Computed values

HSE06 hybrid DFT gives L10 CoPt (-1% uniaxial strain along [001]) a calculated VBM–CBM gap of 0.00 eV. In experiments on unstrained CoPt (phase not stated), the band gap is 0 eV (metallic, no gap). HISS gives BeLi2SiTe4 [I-4] (at 6 GPa) a calculated VBM–CBM gap of 2.19 eV.